At the HSE06 level, triclinic Lu4Hf3O12 (110) (space group No. 2) (film 7.8 angstroms in thickness) shows a theoretical smallest valence-to-conduction band gap at the same k-point of 5.177 eV. According to rVV10, monoclinic Ba2Cu2O3 (100) (space group No. 12) (film 6.5 angstroms in thickness) has a theoretical smallest valence-to-conduction band gap at the same k-point of 1.696 eV. At the HSE06 level, tetragonal ScIn4N5 (100) (space group No. 87) (film 10.9 angstroms in thickness) shows a theoretical smallest valence-to-conduction band gap at the same k-point of 1.319 eV. According to PBEsol, the (010) surface of Y2BiSbO8 (space group Cmmm) (10.8 Å film) has a theoretical smallest valence-to-conduction band gap at the same k-point of 0.201 eV. According to HISS, the (11-20) surface of Cd3Hg2S2Te3 (space group R3m) (8.8 Å film) has a theoretical smallest valence-to-conduction band gap at the same k-point of 2.088 eV. At the HSE06+D3(BJ) level, a 2D sheet of monoclinic Ga2SeS (space group No. 6) (1 layer thick) shows a theoretical smallest valence-to-conduction band gap at the same k-point of 3.191 eV. At the r2SCAN level, trigonal CaZn2Bi2 (10-11) (space group No. 164) (film 3.5 angstroms in thickness) shows a theoretical smallest valence-to-conduction band gap at the same k-point of 0.927 eV. According to HSE06+D3, a 2D sheet of hexagonal YHBrI (space group No. 186) (N = 2 layers) has a theoretical smallest valence-to-conduction band gap at the same k-point of 4.282 eV.